DFT results

compound & case & theory & remark & rhodium 3d5/2 electron binding energy below the Fermi level after calibration against a single experimental peak [eV] & EB(Rh 3d5/2) − EB(substrate Rh 3d5/2) [eV] \\
\hline
Rh(111) (clean surface) & surface Rh atom (bonded to H and 9 Rh, and to S of the adsorbate; 0.1 Å above the adsorbate-free surface's top heavy atom) beside reacted BuSH (split into C4H9S (on Rh) and H (on Rh)), adsorption density 1.01 nm⁻² & PBEsol ΔSCF on r2SCAN+rVV10 geometries & its lab check passed, but had no case like this; other products may be lower & 307.09 & -0.13 \\